DFT results

When Fe$_{11}$Co$_5$ in P4/mmm is calculated with r²SCAN, the mean energy of a set of vacancies is 1.88 eV.